Simulation summary

Within r2SCAN meta-GGA, the (011) surface of MnP-type WP (Pnma) is found to have a surface energy σ of 1.72 J/m2.

the CuAl (010) surface (Pnma, orthorhombic) was studied in r2SCAN meta-GGA, where its surface energy σ equals 1.21 J/m2.

Within r2SCAN+rVV10, the TiNb3S6 (0001) surface (P6322, hexagonal) is found to have a surface energy σ of 1.17 J/m2.

the PdSn4Te4 (310) surface (P-43m, cubic) was studied in r2SCAN+rVV10, where its surface energy σ equals 0.33 J/m2.

the Na5Ta12N20 (001) surface (C2/m, monoclinic) was studied in r2SCAN meta-GGA, where its surface energy σ equals 1.24 J/m2.

the BaNd4Os5Si15 (211) surface (I4, tetragonal) was studied in r2SCAN meta-GGA, where its surface energy σ equals 1.46 J/m2.

Within r2SCAN meta-GGA, the TaGaAs (001) surface (P4/nmm, tetragonal) is found to have a surface energy σ of 0.84 J/m2.

Within r2SCAN meta-GGA, the Sr3MoO6 (21-34) surface (R-3, rhombohedral) is found to have a surface energy σ of 0.77 J/m2.

Within r2SCAN meta-GGA, the (10-10) surface of Ba4Eu4Zn3PtO15 (P63mc) is found to have a surface energy σ of 1.27 J/m2.

the Ca2Ni3 (0001) surface (R-3m, rhombohedral) was studied in r2SCAN meta-GGA, where its surface energy σ equals 0.40 J/m2.

Within r2SCAN+rVV10, the HoErReB6 (010) surface (Pbam, orthorhombic) is found to have a surface energy σ of 2.82 J/m2.

the Ca2Ti4O7 (001) surface (I4/mmm, tetragonal) was studied in r2SCAN meta-GGA, where its surface energy σ equals 0.93 J/m2.